* tetragonal BeZnSe2 (P-4m2, No. 115), electron carriers: HSE06 with spin–orbit coupling peak thermoelectric power factor per relaxation time at 300 K 10 ×10¹⁰ W/(m K² s), peak thermoelectric power factor per relaxation time at 600 K 32 ×10¹⁰ W/(m K² s), peak thermoelectric power factor per relaxation time at 900 K 70 ×10¹⁰ W/(m K² s)
* monoclinic Zn2Ca2P3 (C2/m, No. 12), electron carriers: HSE06 with spin–orbit coupling peak thermoelectric power factor per relaxation time at 300 K 10 ×10¹⁰ W/(m K² s), peak thermoelectric power factor per relaxation time at 600 K 20 ×10¹⁰ W/(m K² s), peak thermoelectric power factor per relaxation time at 900 K 27 ×10¹⁰ W/(m K² s)
* cubic SnTe, electron carriers: HSE06 with spin–orbit coupling maximum power factor per unit relaxation time (PF/τ) for Seebeck magnitudes ≥ 100 μV/K at 300 K 15 ×10¹⁰ W/(m K² s)
* tetragonal Cu2BaO4 (I4_1/a, No. 88), electron carriers: r²SCAN with spin–orbit coupling (remark: The undoped crystal's own electrons and holes change the coefficient by 10 μV/K or more up to 10¹⁸ per cm³ at 600 K and up to 10²⁰ at 900 K, and the second set's often at heavier doping and lower temperature too. Those values, of which some even have their sign reversed, hang on the gap, and on giving electrons and holes the same relaxation time. r2SCAN usually makes a gap too narrow. HSE06 gives these bands a gap of 2.22 eV; The electrons are so heavy that they may hop rather than move in bands, which the calculation assumes) peak thermoelectric power factor per relaxation time at 300 K 11 ×10¹⁰ W/(m K² s), peak thermoelectric power factor per relaxation time at 600 K 14 ×10¹⁰ W/(m K² s), peak thermoelectric power factor per relaxation time at 900 K 18 ×10¹⁰ W/(m K² s)